First-principles data

DFT (r2SCAN) predicts that Ru3Al2Sn (P4/mmm) has a mean Ru Bader volume of 20.2 Å^3, a mean Al Bader volume of 5.4 Å^3 and a mean Sn Bader volume of 14.3 Å^3.